Calculated properties

α-quartz SiO2, defect pair of the O self-interstitial and H at an interstitial site (O_i–H_i), charge 0, spin 1/2, about C1 symmetry, nucleus: H with 1 O at 0.98 Å, part of the defect, 0.98 Å from the atom with the most spin by DD-PBE0 on HSE06 geometries → ¹H isotropic hyperfine coupling constant -59.0 MHz, electron–nuclear dipolar coupling A_dip of ¹H (A∥ = A_iso + 2A_dip) 38.7 MHz, integrated spin magnetization in the atom's Voronoi volume 0.015 electrons
InGaZnO4 in the amorphous state, Zn atom (bonded to 5 O; 3.52 Å from the defect) at interstitial H (charge -1; as H on metal; nearest metals Zn at 1.7 Å, In at 1.8 Å, Ga at 2.9 Å, Zn at 3.0 Å and In at 3.2 Å) by LAK on r2SCAN geometries (remark: such values missed their lab check; a learned potential made the glass; usually not the lowest form at this charge; includes a lasting rearrangement of the glass) → C_Q(⁶⁷Zn) 12.7 MHz